Cu(111) bonded to Ti-ended TiB2(0001) (aluminium diboride structure); r2SCAN+rVV10; work of interfacial separation per unit area 4.37 J/m2; work of adhesion (capped at twice the metal surface energy) 3.71 J/m2; Young–Dupré contact angle 0 deg; interface distance d_int 2.21 Å
Fm-3m TiN(100) on R-3m Sb(0001); r2SCAN+rVV10; interface separation energy 0.64 J/m2; closest atomic contact across the interface 3.03 Å; work function of TiN minus that of Sb -1.42 eV
cubic SrTiO3(110)/tetragonal Bi2O2Se(103) interface; r2SCAN+rVV10; interface separation energy 1.18 J/m2; closest atomic contact across the interface 1.87 Å; dipole-induced potential shift at the interface -0.05 eV
Fddd InOF(101) on Pm-3m RbMnF3(110); r2SCAN+rVV10; interface separation energy 1.12 J/m2; closest atomic contact across the interface 2.08 Å; dipole-induced potential shift at the interface -0.09 eV
orthorhombic Y3TaO7(110)/monoclinic V2O5(001) interface; r2SCAN+rVV10; interface separation energy 0.45 J/m2; closest atomic contact across the interface 2.34 Å; dipole-induced potential shift at the interface -0.86 eV
tetragonal SrNb4O6(001)/tetragonal BaHfN2(001) interface; r2SCAN+rVV10 (remark: this method failed a lab check: work of separation); interface separation energy 2.85 J/m2
Rh(001) bonded to GeO2(100) (rutile structure); r2SCAN+rVV10 (remark: this method failed a lab check: a work of adhesion's change between two substrates); work of interfacial separation per unit area 1.33 J/m2; work of adhesion (capped at twice the metal surface energy) 1.33 J/m2; Young–Dupré contact angle 125 deg
SiO2(110) [I-42d]/monoclinic ScNbO4(010) interface; r2SCAN+rVV10; interface separation energy 2.76 J/m2; closest atomic contact across the interface 1.66 Å; dipole-induced potential shift at the interface 2.69 eV
Bi(0001) bonded to ScN(001) (rock salt structure); r2SCAN+rVV10 (remark: this method failed its lab check); work of interfacial separation per unit area 0.45 J/m2; work of adhesion (capped at twice the metal surface energy) 0.45 J/m2; Young–Dupré contact angle 64 deg
Cmce LaOS(201) on P42/mnm MgF2(100); r2SCAN+rVV10; interface separation energy 0.84 J/m2; closest atomic contact across the interface 1.94 Å; dipole-induced potential shift at the interface -1.65 eV
P63/mmc CaIn2P2(0001) on I-42m Ag2BaGeS4(100); r2SCAN+rVV10; interface separation energy 1.26 J/m2; closest atomic contact across the interface 2.47 Å; dipole-induced potential shift at the interface -0.40 eV
cubic LaTe(100)/ilmenite-type CaSnO3(0001) interface; r2SCAN+rVV10 (remark: this method failed a lab check: work of separation); interface separation energy 0.91 J/m2
Fm-3m Ac(110) on Pmc21 ScAlN2(110) [wurtzite (10-10)]; r2SCAN+rVV10 (remark: this method failed a lab check: work of separation); interface separation energy 1.54 J/m2
F-43m TbNiSb(110) on I-42d ZnSiAs2(110); r2SCAN+rVV10; interface separation energy 1.46 J/m2; closest atomic contact across the interface 2.19 Å; dipole-induced potential shift at the interface -1.21 eV
P63/mmc Ti(10-11) on Fd-3m Ge(100); r2SCAN+rVV10 (remark: this method failed a lab check: work of separation); interface separation energy 3.18 J/m2
D8m W5Si3(110)/hexagonal TaSi2(10-10) interface; r2SCAN+rVV10; interface separation energy 3.83 J/m2; closest atomic contact across the interface 2.41 Å; work function of W5Si3 minus that of TaSi2 0.92 eV
Pd(111) bonded to TaN(11−20) (ε-TaN structure); r2SCAN+rVV10 (remark: this method failed its lab check); work of interfacial separation per unit area 2.49 J/m2; work of adhesion (capped at twice the metal surface energy) 2.49 J/m2; Young–Dupré contact angle 71 deg
R-3m Pt3Te4(0001) on Pm-3m FeNi3(110); r2SCAN+rVV10; interface separation energy 2.29 J/m2; closest atomic contact across the interface 2.49 Å; work function of Pt3Te4 minus that of FeNi3 0.35 eV
In(101) bonded to TiC(001) (rock salt structure); r2SCAN+rVV10; work of interfacial separation per unit area 1.75 J/m2; work of adhesion (capped at twice the metal surface energy) 1.03 J/m2; Young–Dupré contact angle 0 deg; interface distance d_int 2.34 Å
cubic SrN2O6(100)/cubic SrTe(100) interface; r2SCAN+rVV10; interface separation energy 0.29 J/m2; closest atomic contact across the interface 2.62 Å; dipole-induced potential shift at the interface 0.03 eV
Cu(111) bonded to ZrN(001) (rock salt structure); r2SCAN+rVV10; work of interfacial separation per unit area 2.37 J/m2; work of adhesion (capped at twice the metal surface energy) 2.37 J/m2; Young–Dupré contact angle 74 deg; interface distance d_int 2.48 Å
Pm-3m BaSnO3(100) on P63/mmc InSe(0001); r2SCAN+rVV10; interface separation energy 0.36 J/m2; closest atomic contact across the interface 3.09 Å; dipole-induced potential shift at the interface 0.39 eV
defect chalcopyrite ZnAl2Se4(100)/tetragonal BaSrTi2O6(110) [perovskite (100)] interface; r2SCAN+rVV10; interface separation energy 0.26 J/m2; closest atomic contact across the interface 2.87 Å; dipole-induced potential shift at the interface -0.73 eV
cubic TbHg(110)/cubic CdTe(110) interface; r2SCAN+rVV10 (remark: this method failed a lab check: work of separation); interface separation energy 1.32 J/m2
Ni(111) on Ca-ended CaTiO3(010) (orthorhombic perovskite structure); r2SCAN+rVV10 (remark: this method failed a lab check: a work of adhesion's change between two substrates); work of interfacial separation per unit area 1.19 J/m2; work of adhesion (capped at twice the metal surface energy) 1.19 J/m2; Young–Dupré contact angle 121 deg
Tl(0001) on MgB-ended MgB2(10−14) (aluminium diboride structure); r2SCAN+rVV10; work of interfacial separation per unit area 1.21 J/m2; work of adhesion (capped at twice the metal surface energy) 0.94 J/m2; Young–Dupré contact angle 0 deg; interface distance d_int 2.07 Å
monoclinic As2Te3(201)/thortveitite-type Lu2Si2O7(110) interface; r2SCAN+rVV10; interface separation energy 0.33 J/m2; closest atomic contact across the interface 2.96 Å; dipole-induced potential shift at the interface -0.33 eV
tetragonal PtS(112)/tetragonal CdAs2(100) interface; r2SCAN+rVV10; interface separation energy 1.51 J/m2; closest atomic contact across the interface 2.41 Å; dipole-induced potential shift at the interface 1.44 eV
tetragonal TiAlN2(001) [rock salt (100)]/cubic RuAl(100) interface; r2SCAN+rVV10; interface separation energy 6.36 J/m2; closest atomic contact across the interface 2.10 Å; work function of TiAlN2 minus that of RuAl -2.57 eV
tetragonal YPO4(110)/orthorhombic CaNb2O4(010) interface; r2SCAN+rVV10; interface separation energy 0.74 J/m2; closest atomic contact across the interface 2.43 Å; dipole-induced potential shift at the interface 0.06 eV
tetragonal Mn2Au(001)/triclinic HfZrO4(001) [baddeleyite (001)] interface; r2SCAN+rVV10 (remark: this method failed a lab check: work of separation); interface separation energy 1.46 J/m2
Mo(110) bonded to MoN-ended MoN(11−20) (δ-MoN structure); r2SCAN+rVV10; work of interfacial separation per unit area 4.55 J/m2; work of adhesion (capped at twice the metal surface energy) 4.55 J/m2; Young–Dupré contact angle 70 deg; interface distance d_int 1.78 Å